Computed values

We ran HSE06 on HfH₂Se₂(010) in C2/m, No. 12 (11.4 Å film) and found that its computed lowest direct bandgap is 1.867 eV. We ran HSE06 on Sr₂BeP₂(100) in Cmc2₁, No. 36 (3.9 Å film) and found that its computed lowest direct bandgap is 2.136 eV.